DFT results

At the MACE-MPA-0 (machine-learned potential) level, Pd₅Pt₂Co (I4/mmm, #139) shows a shear modulus (Hill average) of 65.96 GPa, a Young's modulus (Hill average) of 177.0 GPa, an elastic constant C11 of 238.1 GPa, an elastic constant C12 of 166.3 GPa, an elastic constant C13 of 157.5 GPa and an elastic constant C33 of 234.5 GPa.
According to DFT (LDA), Cd2SnCuO4 (Imm2) (remark: doubtful: it relaxed to a cell whose proportions differ from the given one's by over 8%) has a volume of 13.3 Å³ per atom.
According to mBJ, ordered ScIn₀.₅Ga₀.₅O₃ (R3, #146) (uniaxial strain ∥ [112̄0]: -0.75%) has a computed band gap of 5.22 eV.
According to DFT-PBEsol, Ga₃As₂Se (P3̄m1, #164) has a density of states within about 0.2 eV of the Fermi level of 0.363 states/eV per atom.